{"formula": "strontium beryllium hydride (SrBe2H6)", "sg": "I4/mmm, no. 139", "xc": "r2SCAN", "magnetization M [Bohr magnetons per atom]": 0.00}
{"formula": "calcium scandium selenide (CaSc2Se4)", "sg": "Fd-3m, no. 227", "xc": "r2SCAN", "heat of formation [eV/atom]": -1.98}
{"formula": "half-Heusler ZrNiSi", "case": "compare: structure", "xc": "BEEF-vdW against the same structure", "E − E_ref in BEEF-vdW (ref: lower-energy structure in the trial report) [meV/atom]": 133}
{"formula": "cubic Li3Bi", "sg": "Fm-3m", "xc": "r²SCAN+rVV10", "theoretical energy band gap [eV]": 0.74, "lab value": "band gap 0.7 eV (thermal gap)"}
{"formula": "TiC-gated stack (high-k: 2.5 nm HfO2, IL: 0.7 nm SiO2) incorporating 3 N (O plane) and 4 Ga (contact plane)", "xc": "VASP (PBE)", "V_T [V]": 0.650, "log10(J_G) [A/cm²]": -9.46, "effective work function (EWF) [eV]": 4.86}
{"formula": "cesium lutetium telluride (CsLuTe2)", "sg": "P-3m1, no. 164", "case": "(0001) face", "xc": "r²SCAN+rVV10", "specific surface energy [J/m²]": 0.47}
{"formula": "rubidium copper chloride (RbCuCl2)", "sg": "R-3m, no. 166", "xc": "DD-r²SCANH with spin-orbit coupling", "minimum direct energy gap less the fundamental gap with the dielectric-dependent hybrid DD-r²SCANH [eV]": 0.30}
{"formula": "(110)-oriented intermetallic Co2TaSn surface", "sg": "Fm-3m, no. 225", "xc": "r2SCAN", "specific surface energy [J/m²]": 1.63}